Computed values

thermal atomic layer deposition of Rh on Rh(211) using CpRh(CO)2 and O₂, doses: 10 Pa for 2 s then 100 Pa for 10 s, with 5 s purges | a mean-field microkinetic model on r2SCAN+rVV10//rev-vdW-DF2 (worse than guessing on published processes) (remark: this model missed its lab check; every site acts as a step edge in the model; the precursor already loosens a ligand as it lands; the model has no sink for the precursor's carbon, so any that stays limits growth; crowding rests on a rough rule; saturation is unsure, as dense layers rebuild the surface; the slab's lower magnetic state isn't used) | bottom of the ALD process temperature window, scan of 50–400 °C 200 °C